According to r2SCAN+rVV10 with HSE06 band edges, a film of R-3m NaScO2(10-14) on Fd-3m Si(110) has a valence band discontinuity ΔEv (positive if higher in NaScO2) of -3.35 eV and a conduction band discontinuity ΔEc (positive if higher in NaScO2) of 1.32 eV.

At the r2SCAN+rVV10 level, Pm-3m Ti3AlN(100) grown on P63/mmc Mg(0001) shows a W_sep of 1.90 J/m^2, a minimum interfacial distance of 2.87 Å and a contact potential difference Φ(Ti3AlN) − Φ(Mg) of 0.241 eV.

At the r2SCAN+rVV10 with HSE06 band edges level, Ru(0001)/1L-WSe2 (remark: this method failed a lab check: a barrier's change between two contacts, against spectra) shows an electron injection barrier of 0.830 eV and a hole injection barrier of 0.920 eV.

According to HSE06 + SOC, the junction between Si and SiGe (Ge fraction 0.8125), (001) orientation, at the in-plane lattice constant of Si0.5Ge0.5 has a conduction band discontinuity ΔEc (positive if higher in Si0.1875Ge0.8125) of 0.610 eV, a valence band discontinuity ΔEv (positive if higher in Si) of -0.590 eV, a calculated Eg(Si) of 0.793 eV and a calculated Eg(Si0.1875Ge0.8125) of 0.812 eV.

At the r2SCAN+rVV10 level, Fm-3m Rh2P(110) grown on Fd-3m La2Hf2O7(110) shows a minimum interfacial distance of 2.09 Å and an interface dipole potential step ΔV of 1.51 eV.

At the a dielectric-dependent hybrid + SOC level, the junction between β-(Al0.625Ga0.375)2O3 and β-AlGaO3, (010) orientation, at the in-plane lattice constant of β-AlGaO3 (remark: this method failed a lab check: barrier for holes) shows a valence band discontinuity ΔEv (positive if higher in β-(Al0.625Ga0.375)2O3) of -0.0637 eV.

At the r2SCAN+rVV10 with HSE06 band edges level, R-3m PtCoO2(01-12) on I-42d CdSnP2(100) (remark: this method failed a lab check: a barrier's change between two metals on one substrate) shows an electron injection barrier of 0.425 eV and a hole injection barrier of 0.774 eV.

At the HSE06 + SOC level, the junction between AlAsP (P fraction 0.8125) and AlP, (001) orientation, at the in-plane lattice constant of GaP shows a conduction band discontinuity ΔEc (positive if higher in AlP) of -0.00219 eV, a valence band discontinuity ΔEv (positive if higher in AlAs0.1875P0.8125) of 0.177 eV, a calculated Eg(AlAs0.1875P0.8125) of 2.03 eV and a calculated Eg(AlP) of 2.20 eV.

According to r2SCAN+rVV10, I4/mmm Hf3Te2(001) on C2/c PrNbO4(110) has a minimum interfacial distance of 3.08 Å and an interface dipole potential step ΔV of 0.160 eV.

At the r2SCAN+rVV10 level, Pnma NiSi(011) grown on F-43m CuCl(110) shows a minimum interfacial distance of 2.13 Å and an interface dipole potential step ΔV of -0.0641 eV.

At the r2SCAN+rVV10 with HSE06 band edges level, the 2D heterostructure SnS/PtTe2 shows a conduction band discontinuity ΔEc (positive if higher in SnS) of 0.810 eV.

According to r2SCAN+rVV10 with HSE06 band edges, a film of P-3m1 MgBr2(0001) on Cmcm Ta3N5(001) has a valence band discontinuity ΔEv (positive if higher in MgBr2) of -3.18 eV and a conduction band discontinuity ΔEc (positive if higher in MgBr2) of 0.0430 eV.